junction between Zn₀.₉₃₇₅Cd₀.₀₆₂₅S₀.₁₈₇₅Se₀.₈₁₂₅ and Zn₀.₄₃₇₅Cd₀.₁₈₇₅Mg₀.₃₇₅S₀.₆₂₅Se₀.₃₇₅ on GaAs(001)
functional: HSE06 + SOC
conduction band offset (Zn₀.₄₃₇₅Cd₀.₁₈₇₅Mg₀.₃₇₅S₀.₆₂₅Se₀.₃₇₅ relative to Zn₀.₉₃₇₅Cd₀.₀₆₂₅S₀.₁₈₇₅Se₀.₈₁₂₅): 0.024 eV
valence band offset (Zn₀.₉₃₇₅Cd₀.₀₆₂₅S₀.₁₈₇₅Se₀.₈₁₂₅ relative to Zn₀.₄₃₇₅Cd₀.₁₈₇₅Mg₀.₃₇₅S₀.₆₂₅Se₀.₃₇₅): 0.572 eV
calculated band gap E_g of Zn₀.₉₃₇₅Cd₀.₀₆₂₅S₀.₁₈₇₅Se₀.₈₁₂₅: 2.344 eV
calculated band gap E_g of Zn₀.₄₃₇₅Cd₀.₁₈₇₅Mg₀.₃₇₅S₀.₆₂₅Se₀.₃₇₅: 2.940 eV

Ca0.5Pb0.5Hf0.5Ti0.5O3/BaZr0.25Ti0.75O3 on Ca0.5Pb0.5Hf0.5Ti0.5O3(001)
functional: a dielectric-dependent hybrid + SOC
remark: this method failed a lab check: barrier for electrons
conduction band offset (BaZr₀.₂₅Ti₀.₇₅O₃ relative to Ca₀.₅Pb₀.₅Hf₀.₅Ti₀.₅O₃): -0.836 eV

junction between AlAs₁₋ₓPₓ (x = 0.0625) and AlₓGa₁₋ₓAs (x = 0.6875) on GaAs(001)
functional: HSE06 + SOC
conduction band offset (Al₀.₆₈₇₅Ga₀.₃₁₂₅As relative to AlAs₀.₉₃₇₅P₀.₀₆₂₅): 0.187 eV
valence band offset (AlAs₀.₉₃₇₅P₀.₀₆₂₅ relative to Al₀.₆₈₇₅Ga₀.₃₁₂₅As): -0.220 eV
calculated band gap E_g of AlAs₀.₉₃₇₅P₀.₀₆₂₅: 1.987 eV
calculated band gap E_g of Al₀.₆₈₇₅Ga₀.₃₁₂₅As: 1.954 eV

junction between InₓGa₁₋ₓAs (x = 0.875) and InAs₁₋ₓPₓ (x = 0.1875) on InAs(001)
functional: HSE06 + SOC
conduction band offset (InAs₀.₈₁₂₅P₀.₁₈₇₅ relative to In₀.₈₇₅Ga₀.₁₂₅As): 0.091 eV
valence band offset (In₀.₈₇₅Ga₀.₁₂₅As relative to InAs₀.₈₁₂₅P₀.₁₈₇₅): 0.082 eV
calculated band gap E_g of In₀.₈₇₅Ga₀.₁₂₅As: 0.256 eV
calculated band gap E_g of InAs₀.₈₁₂₅P₀.₁₈₇₅: 0.429 eV